Calculated properties

Q: What does r2SCAN+rVV10 give for C3Sc3Y (space group P2_13)?
A: The net magnetic moment μ is 0.00 μB per atom.

Q: What does HSE06 with spin-orbit coupling give for chalcopyrite MgSb2Si?
A: The Eg,dir − Eg (HSE06+SOC) is 0.01 eV and the HSE06 band gap reduction due to spin-orbit coupling is 0.16 eV.

Q: What does DFT (r2SCAN) give for a (010)-oriented O3SrTa surface (space group Pnma)?
A: The surface energy is 1.20 J/m^2.

Q: What does DFT (r2SCAN) give for Al2FeIr2Ta (space group P-3m1)?
A: The root mean square Fermi velocity is 3.45 10⁵ m/s, the plasma frequency along the a axis is 3.02 eV, the ωp (E ∥ b) is 3.02 eV and the plasma frequency for light polarized along c is 2.85 eV.